Simulation summary

SCAN predicts that Rh on the Mg site in beta-NaFeO2-type magnesium silicon nitride (1 in 8) (remark: doubtful: it includes the strain energy of another functional's geometry) has a substitution energy of 5.1 eV.